Calculated properties

low-density amorphous InGaZnO4 (4.75 g/cm³), O atom (bonded to 1 In, 1 Ga and 1 Zn at 1.80 to 2.07 Å), defect-free, quenched sample 3; r²SCAN (remark: such values missed their lab check; a learned potential made the glass); C_Q(¹⁷O) 5.72 MHz; asymmetry parameter η of the electric field gradient tensor 0.45